Calculated properties

[HSE] SrTiH4 (R-3m), at 6 GPa: theoretical energy band gap = 0.00 eV
[GLLB-SC] fcc Ar (Fm-3m), biaxially strained by +0.8% in the (111) plane: electron effective mass m* = 0.65 m_e; vs measured: unstrained Ar (solid, Fm-3m): electron mass = 0.5 m_e (from Wannier series of Xe impurity, impurity exciton spectra)
[r²SCAN] hexagonal NaNbS2 (P-6m2), (0001) in-plane biaxial strain of -3%, no out-of-plane cell relaxation: electron effective mass m* = 0.50 m_e
[BEEF-vdW] tetragonal Ti5RuFe4 (P4/mmm), +0.8% uniaxial strain parallel to [110]: near-Fermi-level density of states (DOS, window half-width ≈ 0.2 eV) = 0.335 states/eV per atom, E_strain = 0.498 meV per atom, uniaxial stress (tension positive) = 1.861 GPa
[Stillinger-Weber (force field)] monoclinic Cd4Te2SSe (Cm): mean atomic volume = 29.9 Å³ per atom
[r²SCAN] tetragonal SnSi4 (I-4m2), biaxially strained by -2% in the (001) plane: E_strain = 8.918 meV per atom, half-trace of the in-plane stress tensor (compression negative) = -3.231 GPa
[LDA] tetragonal SiH8 (I-4m2), at 0.5 GPa: frequency of the lowest Γ-point optical mode (negative values denote imaginary frequencies) = 114.1 1/cm
[HSE06+D3] Ga4Te2SeS (Pm), -1% uniaxial strain along [010]: maximum distance from S to its first-shell neighbors = 2.392 Å, average strain perpendicular to the loading direction = 0.208 %